Calculations on gas-phase negative ion formation via e⁻ + SbH$_{2}$F → SbH$_{2}$⁻ + F with r2SCAN-D4//ωB97X-D3(BJ) (remark: not checked against measurements) yield a thermochemical threshold energy at 0 K of 3.01 eV.

With HSE06 (partly with r2SCAN force constants) + T-matrix and Boltzmann transport, we obtain for an iron dopant on a germanium site (Fe$_{\mathrm{Ge}}$) in zinc-blende GeSi (ordered model, charge -1, 1 unpaired electron, no free-carrier scattering, 1e20 defects/cm³) (remark: the same calculation in r2SCAN missed its lab check on dopants that give free carriers; leaves out scattering by the defect's spin or reorientation; rough, as its electronic state depends on the k-points; the real, disordered material conducts heat much less well) a mean phonon-defect scattering rate (0.5 THz) of 0.78 ns⁻¹, a mean phonon-defect scattering rate (1 THz) of 38 ns⁻¹, a mean phonon-defect scattering rate (1.5 THz) of 480 ns⁻¹, a mean phonon-defect scattering rate (2 THz) of 82 ns⁻¹, a mean phonon-defect scattering rate (3 THz) of 66 ns⁻¹ and a mean phonon-defect scattering rate (4 THz) of 62 ns⁻¹.

Calculations on Ti$_{2}$SnC MAX phase with RPBE + Boltzmann transport (remark: the same calculation in r2SCAN missed its lab check) yield a phonon-limited resistivity at 373 K (along a) of 16.1 μΩ cm, a phonon-limited resistivity at 373 K (along c) of 41.6 μΩ cm and a phonon-limited resistivity at 373 K (averaged over directions) of 20.3 μΩ cm.

With transition-state theory with Eckart tunneling on r2SCAN-D4//ωB97X-D3(BJ), we obtain for the gas-phase reaction Al(CH3)3 + SiCl(OSiH3)3 → Al(CH3)2Cl + Si(CH3)(OSiH3)3 (second reactant: a molecular model of a chloride; surface modeled: silica) (remark: not checked against measurements) a log10 of the rate constant in cm³ molecule⁻¹ s⁻¹ (100 °C, high-pressure limit) of -27.1, a log10 of the rate constant in cm³ molecule⁻¹ s⁻¹ (200 °C, high-pressure limit) of -24.9, a log10 of the rate constant in cm³ molecule⁻¹ s⁻¹ (300 °C, high-pressure limit) of -23.4 and a log10 of the rate constant in cm³ molecule⁻¹ s⁻¹ (400 °C, high-pressure limit) of -22.3.

With rev-vdW-DF2, we obtain for the reaction Ru(acac)* + O* → Ru(CH3C(O)CHC(CH2)O)* + OH* on Ru(10-11) (acac: acetylacetonate) (remark: this method missed its lab check; close to its periodic image, so may depend on the cell's size; the barrier may be too low, as DFT didn't follow the whole path) an activation barrier from the separately adsorbed reactants of 1.14 eV.

Calculations on NiAs-type NiBi (r2SCAN structure) with r2SCAN+SOC yield a product ρλ of resistivity and mean free path (constant mean free path, along a) of 9.40 ×10⁻¹⁶ Ω m², a product ρλ of resistivity and mean free path (constant mean free path, along c) of 11.7 ×10⁻¹⁶ Ω m² and a product ρλ of resistivity and mean free path (constant mean free path, from the conductivity's mean over directions) of 10.0 ×10⁻¹⁶ Ω m².

With HISS, we obtain for an O vacancy holding two H in amorphous Ga-Zn oxide (Ga:Zn = 1:1) (mean over sites) (remark: a learned potential made the glass; not checked against measurements) a transition level below conduction band (+2/0) of 0.40 eV and a transition level below conduction band (+2/0, after any downhill hop at each charge) of 0.49 eV.

With r2SCAN, we obtain for an O atom (bonded to 1 Ga and 3 Zn; 3.46 Å from the defect) at interstitial H (charge -1; as a hydroxyl; nearest metals Zn at 2.3 Å, Ga at 2.4 Å, Ga at 2.4 Å, In at 2.8 Å and In at 3.2 Å) in non-crystalline In–Ga–Zn oxide with [In]:[Ga]:[Zn] = 1:3:2 (remark: not checked against measurements; a learned potential made the glass; metals trap two of the electrons, and in HSE06 such forms are almost never as stable as charge +1; includes a lasting rearrangement of the glass; without the cell's charged background, about 0.2 eV higher per unit of positive charge; with the core hole its sign may differ) an initial-state O 1s binding-energy shift (relative to its element's mean in the defect-free film) of -0.30 eV and an initial-state O 1s binding-energy shift (relative to the same atom without the defect) of 0.19 eV.